BaAl$_4$ (space group I4/mmm, no. 139), aluminum-site germanium (5-fold site), under +1.5% of biaxial strain in the (001) plane, 1 in 20 by DFT (PBE) → mean density of states in a window of roughly ±0.4 eV centred on E$_F$ 0.314 states/eV per atom
Ga$_3$AsSb$_2$ (space group Cmc2$_1$, no. 36), gallium-site silicon (site 2 of 3), 8.33% Si by DFT (PBEsol) → lattice parameter along the a axis 4.268 Å, length of lattice vector b 21.64 Å, c lattice constant 6.882 Å, mean dopant–neighbour distance over the 4 closest atoms 2.561 Å, change in average atomic volume 0.119 %